First-principles data

Formula	Case	Functional	Remark	Result
hydroxylated α-cristobalite SiO2(101) with 4.9 single silanols per nm²	reaction O-AlEt2* + H2O → O-AlEt(OH)* + C2H6 (co-reactant's ligand exchange; following O-H* + AlEt3 → O-AlEt2* + C2H6; the grafted Al is bonded to one O and one OH of the surface), lateral cell area of 1.63 nm²	r2SCAN+rVV10	this method missed its lab check on barriers	activation barrier relative to the adsorbed state 0.68 eV; transition-state energy relative to the separated reactants -0.34 eV; barrier for the back reaction of the adsorbed products 1.10 eV
β-Si3N4(0001) slab capped with 6.0 OH/nm² and 6.0 NH/nm²	etch step (*N)2(*NH)SiF + HF(g) → (*N)2SiF2···*NH2 (HF adding across the Si-N back bond (to *NH), with a neighbouring group of the surface as the proton's relay), 1.50 nm² slab model	HSE06-D3(BJ)//r2SCAN+rVV10 with a CCSD(T) cluster correction	r2SCAN+rVV10 missed its lab check on barriers; the surface is metastable, as it has a lower form	activation barrier relative to the adsorbed reactants 1.44 eV; transition-state energy relative to the separated reactants 0.94 eV; reverse activation energy 0.55 eV
amorphous HfO2 with 6.7 F per nm²	reaction SiMe3(NMe2) → SiMe3* + NMe2* (SiMe3(NMe2) = (dimethylamino)trimethylsilane), 1.19 nm² cell	r2SCAN+rVV10	this method missed its lab check on barriers; a lower path may exist; one patch of a glass that a learned potential made; the slab has a lower form	activation energy from the adsorbed state 1.46 eV; transition-state energy relative to the separated reactants -0.10 eV
Pt(111) with a terrace F coverage of 3.7 nm⁻²	etch step *PtF3 + *F → PtF4(g) (the Pt is an adatom, and takes F from the terrace), A = 1.07 nm² per surface cell	RPBE//r2SCAN+rVV10	not checked against measurements; its electronic state is in doubt	barrier height 0.63 eV; ETS − E_products(ads) 0.63 eV
clean Bi-terminated Ge(001)-(2×1)	reaction 2 Bi (top layer) → Bi2(g) + a dimer vacancy (desorption of a group V dimer) at the two atoms of one dimer (bare Bi and bare Bi), lateral cell area of 2.56 nm²	RPBE//r2SCAN+rVV10	not checked against measurements; for the first to leave a perfect terrace; its electronic state is in doubt; no saddle was found	forward activation energy 2.24 eV
otherwise H-covered Si(001)-2×1	reaction GeH3C4H9(g) → GeH2C4H9* + H* (dissociative adsorption) at the two atoms of one dimer (bare Si and bare Si), 2.36 nm² cell	HSE06-D3(BJ)//r2SCAN+rVV10	r2SCAN+rVV10 missed its lab check on barriers	energy barrier relative to the adsorbed reactants 0.23 eV; transition-state energy relative to the separated reactants -0.55 eV; reverse activation energy 2.28 eV; overall energy barrier (largest rise from any state to a subsequent one) 0.23 eV
amorphous Al2O3 with 7.2 OH per nm²	reaction SiMe2(nOct)(NMe2) → SiMe2(nOct)* + NMe2* (SiMe2(nOct)(NMe2) = (dimethylamino)dimethyl(octyl)silane), 2.22 nm² cell	r2SCAN+rVV10	this method missed its lab check on barriers; a lower path may exist; crowded by its periodic images; one patch of a glass that a learned potential made; the slab has a lower form	activation energy from the adsorbed state 2.24 eV
germanium (100)-(2×1) surface passivated with one OH and one H per dimer, OH groups in a line on one side of the dimer row	reaction O-H* + SiMe3(NMe2) → O-SiMe3* + HNMe2 (first ligand exchange), lateral cell area of 1.28 nm²	RPBE//r2SCAN+rVV10	r2SCAN+rVV10 missed its lab check on barriers	activation barrier relative to the adsorbed state 0.92 eV; transition-state energy relative to the separated reactants 1.05 eV; barrier for the back reaction of the adsorbed products 1.29 eV; max(Ej − Ei) over all states i and later states j of the reaction path, including the desorbed state 1.05 eV
hydrogen-covered (000-1) face of 4H-SiC with bilayer-high surface steps	reaction SiH2Cl2(g) + H* → SiH2Cl* + HCl(g) (exchange with a surface group; the two bonds swap partners) at a surface Si atom at a step's edge, lateral cell area of 2.62 nm²	RPBE//r2SCAN+rVV10	not checked against measurements; a higher saddle may lie on the way	activation barrier relative to the adsorbed state 2.59 eV; transition-state energy relative to the separated reactants 2.77 eV; barrier for the back reaction of the adsorbed products 1.59 eV; max(Ej − Ei) over all states i and later states j of the reaction path, including the desorbed state 2.77 eV
(3 NH2 + 1 NH3) per 4 top Al atoms on AlN(0001)	reaction N-H* + HfCpCl3 → N-Hf(C5H5)Cl2* + HCl (HfCpCl3 = trichloro(cyclopentadienyl)hafnium), slab cell with a surface area of 1.00 nm²	HSE06-D3(BJ)//r2SCAN+rVV10	r2SCAN+rVV10 missed its lab check on barriers; the polar slab has an unscreened field	activation energy from the adsorbed state 0.93 eV; transition-state energy relative to the separated reactants 0.19 eV
OH-terminated amorphous Ta2O5 (4.7 OH nm⁻²)	reaction Ru(acac)2(CO)2 → Ru(acac)(CO)2* + acac* (Ru(acac)2(CO)2 = bis(acetylacetonato)dicarbonylruthenium), slab cell with a surface area of 1.27 nm²	HSE06-D3(BJ)//r2SCAN+rVV10	r2SCAN+rVV10 missed its lab check on barriers; crowded by its periodic images; from a constrained structure, not a true saddle; one patch of a glass that a learned potential made; the slab has a lower form	activation energy from the adsorbed state 1.78 eV
amorphous AlF3	ligand transfer F* + Si(CH3)4 → CH3* + SiF(CH3)3, which hands CH3 to a top Al atom (originally bonded to 5 F), A = 1.39 nm² per surface cell	r2SCAN+rVV10	this method missed its lab check on barriers; a lower path may exist; one site of one small amorphous model	activation barrier relative to the adsorbed state 1.95 eV; transition-state energy relative to the separated reactants 1.25 eV; ETS − E_products(ads) 1.34 eV